Calculated properties

r²SCAN+rVV10 predicts that an O atom (bonded to Ta of the surface) of reacted O3 (split into 3 × O (on Ta)) on bare cubic TaN(100), distorted (coverage 0.65 per nm²) (remark: the thin slab distorts; the surface is metastable, as it has a lower form; other products may be lower) has a distance from adsorbate O to the bonded surface Ta atom of 1.72 Å and a height above the topmost non-hydrogen atom of the adsorbate-free surface of 1.7 Å. RPBE predicts that O on S's site next to Ta on Mo's site in 2H-MoS2 in P63/mmc (2H polytype, at the measured lattice, charge -1, Cs symmetry) has an O–Ta bond length at the defect of 2.076 Å. r²SCAN+rVV10 gives a surface O atom (bonded to Ta, and to Al of the adsorbate; 1.2 Å below the adsorbate-free surface's top heavy atom) beside the adsorbed product of the step O-H* + AlMe3 → O-AlMe2* + CH4 on amorphous Ta2O5 with 4.7 OH groups/nm² (surface coverage 0.79 nm⁻²) (remark: one small patch, and a learned potential made the glass; the surface is metastable, as it has a lower form; the product may have lower forms) an O–Ta bond length of 1.83 Å and an oxygen–aluminum bond distance to the adsorbate of 1.81 Å.